Calculated properties

Within r²SCAN+rVV10, orthorhombic Mn₇As₃ (No. 63) is found to have a volumetric mass density of 6.79 g/cm^3, a signed distance to the hull of all other phases (positive above) of 1 meV/atom, a cohesive energy Ec of 3.69 eV/atom and a D(EF) of 0.43 per eV per atom.
Within r2SCAN meta-GGA, rhombohedral ZrScMgN₃ (No. 160) is found to have a volumetric mass density of 4.57 g/cm^3, a signed distance to the hull of all other phases (positive above) of 69 meV/atom and a cohesive energy Ec of 6.03 eV/atom.
Within r2SCAN meta-GGA, VRu8Si7 (Pm-3m) is found to have a volumetric mass density of 8.79 g/cm^3, a signed distance to the hull of all other phases (positive above) of 25 meV/atom, a cohesive energy Ec of 6.11 eV/atom and a D(EF) of 0.21 per eV per atom.
half-Heusler InLiGe was studied in r2SCAN meta-GGA, where its volumetric mass density equals 5.12 g/cm^3, its signed distance to the hull of all other phases (positive above) equals -74 meV/atom, its cohesive energy Ec equals 2.95 eV/atom and its D(EF) equals 0.00 per eV per atom.
Within r2SCAN meta-GGA, monoclinic HfMg₃O₅ (No. 12) (spin-unpolarized) is found to have a volumetric mass density of 5.48 g/cm^3 and a cohesive energy Ec of 5.97 eV/atom.
monoclinic HfNiYN₃ (No. 12) was studied in r2SCAN meta-GGA, where its volumetric mass density equals 8.90 g/cm^3, its signed distance to the hull of all other phases (positive above) equals 22 meV/atom, its cohesive energy Ec equals 6.29 eV/atom and its D(EF) equals 0.11 per eV per atom.
orthorhombic Mn₂SiTeF₆ (No. 43) was studied in r²SCAN+U, where its volumetric mass density equals 3.68 g/cm^3 and its signed distance to the hull of all other phases (positive above) equals 69 meV/atom.
hexagonal MgB₄O₇ (No. 178) was studied in r²SCAN+rVV10, where its volumetric mass density equals 3.27 g/cm^3, its signed distance to the hull of all other phases (positive above) equals 12 meV/atom and its cohesive energy Ec equals 6.63 eV/atom.
orthorhombic MnHoPS (No. 31) was studied in r²SCAN+rVV10, where its volumetric mass density equals 5.42 g/cm^3 and its signed distance to the hull of all other phases (positive above) equals 68 meV/atom.
Within r²SCAN+rVV10, cubic SmRb₃Sb₂ (No. 206) is found to have a volumetric mass density of 4.16 g/cm^3 and a signed distance to the hull of all other phases (positive above) of 68 meV/atom.
SrYO2 (P21/m) was studied in r2SCAN meta-GGA, where its volumetric mass density equals 4.66 g/cm^3, its signed distance to the hull of all other phases (positive above) equals 59 meV/atom, its cohesive energy Ec equals 6.01 eV/atom and its D(EF) equals 0.08 per eV per atom.
Within r²SCAN+U, monoclinic VIrO₃ (No. 6) is found to have a volumetric mass density of 9.09 g/cm^3, a signed distance to the hull of all other phases (positive above) of 71 meV/atom and a D(EF) of 0.27 per eV per atom.